{"compound": "HfZr3O", "space_group": "Pm-3m, No. 221", "method": "PBEsol", "bulk modulus K [GPa]": 141}
{"compound": "LiAuH2", "space_group": "R-3m, No. 166", "method": "SCAN", "electron band mass [m_0]": 0.09}
{"compound": "Ti2AgAl3", "space_group": "Cmmm", "system": "-1.5% biaxial strain in the (010) plane", "method": "TM", "electronic DOS in a window of about ±0.2 eV centered on the Fermi energy [states/eV per atom]": 0.474, "ΔE vs. the undeformed cell [meV atom⁻¹]": 5.392, "half-trace of the in-plane stress tensor (compression negative) [GPa]": -3.515}
{"compound": "RbAg3Mg4Sb4", "space_group": "I4mm, No. 107", "method": "r2SCAN", "electronic DOS in a window of about ±0.4 eV centered on the Fermi energy [states/eV per atom]": 0.199}